{"formula": "cubic SrTiO3", "sg": "Pm-3m", "case": "Sb on Ti's site", "xc": "the study of a defect (r²SCAN, against HSE06's band edges)", "mid-gap defect formation energy in the most favourable chemical-potential limit [eV]": -0.96}